DFT results

crystal; case; theory; remark; result
SiH(NMe2)3 adsorbed on bare TiN(111), ending in Ti; coverage 1.08 per nm², reacted: split into SiC6H18N3 (on Ti) and H (on Ti), 1 Si-H bond opened; rev-vdW-DF2; "the same calculation in r2SCAN+rVV10 missed its lab check; other products may be lower"; reactive adsorption energy from the gas (negative if exothermic) -3.75 eV
amorphous In-Zn-O with In:Zn = 2:1; O atom (neighbours Zn at 1.95 Å (which has 4 O), In at 2.09 Å (6 O), In at 2.11 Å (6 O)), defect-free, quenched sample 2, 1 eV broadening, energy scale calibrated to ZnO's measured peak; r2SCAN with a full core hole; "such values missed their lab check; a learned potential made the glass"; location of the 5th of 5 maxima in the O K-edge absorption cross-section 545.4 eV
SiO2 (amorphous, low density); reaction Si-O + H2 → Si-H + H-O of one molecule with one Si-O bond, at one 1.62 Å bond picked as typical, with the attacked Si bonded to 4 O, and the leaving O to 2 Si at an angle of 129° to the bond, at the transition state; r2SCAN+rVV10; the glass is a bond-switching model; "net Bader charge of the silicon atom under attack 3.21 e; net atomic charge of the leaving O from Bader analysis -1.56 e; AIM charge on the attacking hydrogen atom from the reactant molecule -0.60 e; atoms-in-molecules (AIM) net charge of the transferred hydrogen 0.59 e"
reaction in water of the HF2⁻ anion with the silicon nitride model compound Si(NH2)2(OH)-NHSiH3 to break the Si–N bond; no further explicit waters, etchant at 1 mol/L, associative path; r2SCAN-D4/SMD//B3LYP-D4; "this method missed its lab check; the change with temperature is unreliable; probably overstates the barrier, as another protonated group would leave first; with so few waters the barrier may be far off; ωB97M-V's Si-N barriers are far below those from measured etch rates"; log10 of the per-bond transition state theory rate in s⁻¹ at 80 °C in 1 M etchant 1.6
adsorbate-free Pt(111); "reaction AlMe2* → AlMe* + Me* (further dissociation; following AlMe3 → AlMe2* + Me*; the grafted Al is bonded to three Pt of the surface), 1.07 nm² cell"; transition-state theory on r2SCAN+rVV10; "not checked against measurements; a ligand had already left the adsorbed group, unlike in the equation; its electronic state is in doubt; the starting fragment isn't quite the equation's; the starting surface has a lower form"; "log10(k/s⁻¹) from the start of the reaction path at 100 °C -7.1; log10(k/s⁻¹) from the start of the reaction path at 200 °C -3.1; log10(k/s⁻¹) from the start of the reaction path at 300 °C -0.5; log10(k/s⁻¹) from the start of the reaction path at 400 °C 1.3"
(10-10) surface of AlN with one OH group bonded to each outermost aluminum and one hydrogen atom to each outermost nitrogen; "band of the symmetric Hf-N stretch of N bonded to two C and Hf (mixed with the rock of CH3 bonded to N; symmetric N-C stretch of CH3 bonded to N; one mode per cell) at the reacting site after the step O-H* + Hf(NMe2)4 → O-Hf(NMe2)3* + HNMe2, 0.9 nm² cell"; r2SCAN+rVV10; "noisy force constants; the product may have lower forms"; "Cartesian harmonic force constant k coupling the two atoms along their bond 15.9 eV/Å²; participation of the named motion in the band 41 %"
non-crystalline In–Ga–Zn oxide with [In]:[Ga]:[Zn] = 1:4:1; "O atom (bonded to 2 In and 1 Ga; 2.92 Å from the defect) at an O vacancy holding one H (charge +1; as H on metal; the missing O was bonded to 1 In and 2 Ga; nearest metals Ga at 2.0 Å, In at 2.1 Å, Ga at 2.2 Å, Ga at 3.1 Å and In at 3.6 Å)"; HSE06 on r2SCAN geometries; "such values missed their lab check; a learned potential made the glass"; NQCC C_Q for ¹⁷O 4.84 MHz
dimerized silicon (100)-(2×1) with one Si–H bond per dimer atom; reaction Si-H* + B(OiPr)3 → Si-B(OiPr)2* + iPrOH (ligand exchange on a hydrogen-ended surface), 1.18 nm² cell; HSE06-D3(BJ)//r2SCAN+rVV10; not checked against measurements; "activation energy Ea measured from the adsorbed state 2.01 eV; barrier height measured from the separated reactants 1.31 eV; E(TS) − E(adsorbed products) 0.68 eV; overall energy barrier including desorption (largest rise from any state to a subsequent one) 2.01 eV"
wet-etch step in which OH⁻(aq) breaks the Ge-Ge bond of Ge(SiH3)2(OH)-GeH3 (cluster model of SiGe); 3 further explicit waters, etchant at 1 mol/L, associative path; ωB97M-V/C-PCM//B3LYP-D4; this method missed its lab check; Gibbs energy change from the separated reactants to transition state 2 (Ge–Ge bond scission) at 25 °C 55.5 kJ/mol
SnF4(001); reaction Sn(Me2amd)* + F* + H(Me2amd)(g) → Sn(Me2amd)2* + HF(g) (Me2amd = N,N'-dimethylacetamidinate) at a top Sn atom (originally bonded to 6 F), 1.65 nm² cell; rev-vdW-DF2//r2SCAN+rVV10; not checked against measurements; energy of reaction for ligand uptake -0.48 eV
Cl_1 on clean GaAs(110); -; DFT (PBEsol); the same calculation in r2SCAN+rVV10 missed its lab check on barriers; "lowest hopping diffusion barrier 0.571 eV; hopping diffusion barrier E_hop along the next-easiest direction after the easiest 1.062 eV"
low-density a-InGaZnO4 (ρ = 5.53 g/cm³); "O atom (of a hydroxyl; neighbours Zn at 1.96 Å (which has 5 O), Zn at 2.11 Å (5 O), In at 2.26 Å (5 O); H at 0.974 Å; 0.97 Å from the defect) at interstitial H (charge +1; as a hydroxyl; nearest metals Zn at 2.3 Å, Zn at 2.4 Å, In at 2.5 Å, Ga at 2.7 Å and Ga at 3.4 Å)"; r2SCAN with half a core hole; "such values missed their lab check; a learned potential made the glass"; "O K-edge absorption onset shift relative to the same atom without the defect 2.48 eV; defect-induced shift of the same atom's O K-edge absorption centroid 1.41 eV"